DFT results

We ran r²SCAN+rVV10 on C2GaTa [R3m, rhombohedral] and found that its V/N is 13.4 Å3/atom.

When Sr2PtO2S2 [I4/mmm] is calculated with MACE-MPA-0 (machine-learned potential), the V/N is 19.2 Å3/atom.

We ran DFT-r2SCAN on C3Ge5 [P3m1, trigonal] (P = 8 GPa) and found that its V/N is 14.5 Å3/atom.

When CoRh [Imma, orthorhombic] is calculated with DFT-PBEsol, the V/N is 12.1 Å3/atom.